Simulation summary

* VMn<sub>5</sub>Ga<sub>4</sub> (101) surface (P4/mmm), 11.1 Å slab: PBEsol (remark: doubtful) D(E) averaged from about 0.2 eV below to about 0.2 eV above E<sub>F</sub> 0.719 states/eV per atom, spin polarization ratio near the Fermi energy -42.51 %, max. atomic spin moment m<sub>s</sub> 3.559 Bohr magnetons
* In<sub>3</sub>Se<sub>2</sub> (R-3m): r2SCAN D(E) averaged from about 0.4 eV below to about 0.4 eV above E<sub>F</sub> 0.252 states/eV per atom